First-principles data

crystal	space group	method	result
FeIr	R-3m	r²SCAN	Fermi-level DOS including spin-orbit effects 0.74 per eV per atom; spin-orbit-corrected cohesive energy E_coh 5.62 eV atom⁻¹
AgAuSb	F-43m	r²SCAN	Fermi-level DOS including spin-orbit effects 0.34 per eV per atom
Pd6PtAu5	Immm	r²SCAN	Fermi-level DOS including spin-orbit effects 0.94 per eV per atom
La8Rh3Ir	Cm	r²SCAN	Fermi-level DOS including spin-orbit effects 0.92 per eV per atom; spin-orbit-corrected cohesive energy E_coh 4.99 eV atom⁻¹
Mg3Pt12Bi	P4/mmm	r²SCAN	Fermi-level DOS including spin-orbit effects 0.77 per eV per atom
Zr3IrC	Cmcm	r²SCAN	Fermi-level DOS including spin-orbit effects 0.77 per eV per atom; spin-orbit-corrected cohesive energy E_coh 6.99 eV atom⁻¹
CuNiIrS4	Imma	r²SCAN	Fermi-level DOS including spin-orbit effects 0.29 per eV per atom; spin-orbit-corrected cohesive energy E_coh 4.28 eV atom⁻¹
In2BiTe	Cmcm	r2SCAN+rVV10	Fermi-level DOS including spin-orbit effects 0.28 per eV per atom
Pd2PtB	Imm2	r²SCAN	Fermi-level DOS including spin-orbit effects 0.35 per eV per atom
Ta2NbPd	P4/mmm	r²SCAN	Fermi-level DOS including spin-orbit effects 0.92 per eV per atom
Ba2Mn2NpN6	R-3m	r²SCAN	Fermi-level DOS including spin-orbit effects 0.35 per eV per atom
Mg8Sn2Si	C2/m	r²SCAN	Fermi-level DOS including spin-orbit effects 0.29 per eV per atom
Ti4WIn3	P4/mmm	r²SCAN	Fermi-level DOS including spin-orbit effects 0.64 per eV per atom
Tl3InSn3S8	R-3m	r2SCAN+rVV10	Fermi-level DOS including spin-orbit effects 0.52 per eV per atom
Zr2Rh5Ir	Pbam	r²SCAN	Fermi-level DOS including spin-orbit effects 0.78 per eV per atom; spin-orbit-corrected cohesive energy E_coh 6.23 eV atom⁻¹
Li4Sr3Sb4	Immm	r2SCAN+rVV10	Fermi-level DOS including spin-orbit effects 0.12 per eV per atom